Simulation summary

HSE06 (partly with r²SCAN force constants) + T-matrix and Boltzmann transport predicts that P on Si's site in 4H-SiC in P63mc (4H polytype, quasi-cubic (k) Si site, charge +1, no free-carrier scattering, 1e20 defects/cm³, averaged over directions) (remark: the same calculation in r2SCAN missed its lab check on dopants that give free carriers; the defect's scattering is probably a little low) has a lattice thermal conductivity at 300 K (with only the defect's force-constant change) of 448 W/(m K).